With HSE, we obtain for an O vacancy in amorphous InGaZnO4 (cooled at 3 K/ps) (remark: a learned potential made the glass; not checked against measurements; the RPA puts such levels lower in energy; leaves out sites that trap nothing; some of its traps are shallow in r2SCAN, and may ionise in a larger cell) a standard deviation over sites of the Fermi level at which charge states +2 and 0 have equal formation energy of 0.44 eV, a transition energy E(+2/0), standard deviation over sites, after any downhill jump in each charge state of 0.34 eV and a std. dev. over sites of the (+2/0) charge-state transition level, both charges at a fixed site of 0.39 eV.